DFT results

Ag2InGaS4 (I-4), In_{Ag} center, site 2a at 0 0 0, in the growth that favours it most by r2SCAN with HSE06 band edges -> formation energy in the +2 charge state with the Fermi level at the valence band maximum -1.18 eV, formation energy in the 0 charge state with the Fermi level at the valence band maximum 1.92 eV
Bi12TiO20 (I23), neutral V_{O} center, site 24f at 0.01 0.37 0.75, O-rich by r2SCAN -> E_form 3.3 eV